## CsSrCl₃ (P4/mbm)
r²SCAN+rVV10 results
average Bader charge of Cs: 0.88 e
average Bader charge of Sr: 1.62 e
average Bader charge of Cl: -0.83 e

## Cs₂AgLuBr₆ (Fm3̄m)
r²SCAN+rVV10 results
average Bader charge of Cs: 0.87 e
average Bader charge of Ag: 0.57 e
average Bader charge of Lu: 2.02 e
average Bader charge of Br: -0.72 e